r2SCAN meta-GGA run on CuIn2SbSe2 (space group I-4m2), on the lattice of CuIn2AsSe2 finished: G_Hill = 20.20 GPa, Young's modulus (Voigt–Reuss–Hill average) = 55.67 GPa, c11 = 115.2 GPa, c12 = 48.28 GPa, c13 = 66.94 GPa, c33 = 88.72 GPa
PBEsol+DMFT run on Mo1 Sb2 Ti6 (space group P-62m, hexagonal) finished: calculated band gap = 0.0 eV
HSE06+SOC run on C14H24N2NiO15P4 (space group C2/c) finished: calculated band gap = 4.0 eV
DFT-LDA run on Ca2 Cd1 H6 (space group I4/mmm, tetragonal) finished: near-Fermi-level density of states (DOS, window half-width ≈ 0.2 eV) = 0.030 states/eV per atom